ThAl₃ (P6₃/mmc, no. 194), (303̄1) slab by r2SCAN meta-GGA → surface energy 1.3 J/m²
Fe₂OsAlGe₂ (I4mm, no. 107) by r2SCAN meta-GGA → bulk modulus 147 GPa
Li₃OCl (Pm3̄m, no. 221), (110) slab by r2SCAN meta-GGA → surface energy 0.7 J/m²
Y₂Pd₆B (R3̄m, no. 166), (011̄2) slab by r2SCAN meta-GGA → surface energy 1.6 J/m²
Ti₅Pd₂C₄ (R3̄m, no. 166) by r2SCAN meta-GGA → net magnetic moment 0.0 μB per atom
Ti₃MnSb₂ (P4/nmm, no. 129) by r2SCAN meta-GGA → net magnetic moment 0.0 μB per atom
2H delafossite CuAlO₂, temperature: 300, carriers: electrons, doping: 19 by r2SCAN meta-GGA → mobility of electrons at 300 K by AMSET along the second-best axis 66 cm²/(V s), share of polar phonons in the pure crystal's scattering of electrons at 300 K 61 %, rate at which polar phonons scatter electrons in the pure crystal at 300 K 13.5 per ps, mobility with 10¹⁹ electrons per cm³ at 300 K by AMSET 43 cm²/(V s), conductivity with 10¹⁹ electrons per cm³ at 300 K by AMSET 68 S/cm, peak power factor with electrons at 300 K by AMSET along the best axis 9.9 μW/(cm K²)
Cd₄Ta₂O₉ (P3̄c1, no. 165), fluorine incorporated on the oxygen sublattice (F_O) by a hydrogen-like model (on r2SCAN's band mass) (remark: a hydrogen-like estimate) → F's donor level below the conduction-band bottom, by HSE06 0.02 eV, defect's deepest level by HSE06, from the nearer band edge 0.02 eV
CuNiAsO₄ (Cmcm, no. 63) by r2SCAN+U → volume 11 Å³ per atom
FeW₇Se₁₆ (P6̄m2, no. 187) by r2SCAN meta-GGA (remark: the magnetic order is undecided) → net magnetic moment 0.1 μB per atom
Mg₁₀Ni₃O₁₆ (C2/m, no. 12), (100) slab, spin-restricted by r2SCAN+U → surface energy 2.0 J/m²
PbSnF₈ (C2/m, no. 12) by HSE06 hybrid DFT → theoretical band gap 4.1 eV
CrTe₃ (P1̄, no. 2) by r2SCAN+D4 → formation energy -0.3 eV per atom
CaYNi4Si4 (P4/mmm) by r2SCAN meta-GGA → shear modulus 71 GPa, Young's modulus 181 GPa
Ti₂W₂N₅ (P3̄m1, no. 164) by r2SCAN meta-GGA → formation energy -0.9 eV per atom
ScTi₂GeN₂ (R3̄m, no. 166) by r2SCAN meta-GGA → density 5.43 g/cm³, energy above competing phases 28 meV/atom, cohesive energy 6.06 eV/atom, states at Fermi level 0.34 per eV per atom
LiLa₂YTa₂O₈F₄ (P1̄, no. 2) by HSE06 hybrid DFT → theoretical band gap 6.0 eV
K₂VSbSe₂S₃ (Ama2, no. 40) by an optimally tuned hybrid with spin-orbit coupling → theoretical band gap 2.9 eV
calcite-type AlBO₃ by r2SCAN meta-GGA → formation energy -3.0 eV per atom
Ba₅Ru₂O₉I₂ (P6₃mc, no. 186), (112̄0) slab by r2SCAN+rVV10 → surface energy 0.8 J/m²
Ba₂La₂Bi₃ (I2₁3, no. 199) by r2SCAN+rVV10 → formation energy -1.2 eV per atom
SrLa₃Sc₂Mg₂Ge₄H₃ (P4/nmm, no. 129) by r2SCAN meta-GGA → density 4.97 g/cm³, energy above competing phases 34 meV/atom, cohesive energy 3.95 eV/atom, states at Fermi level 0.16 per eV per atom
La₅YSc₄Al₅SiO₂₃N (C2, no. 5) by HSE06 hybrid DFT → theoretical band gap 3.6 eV
Sr₁₆Co₇PdMo₈O₄₈ (P1̄, no. 2) by r2SCAN+U → volume 12 Å³ per atom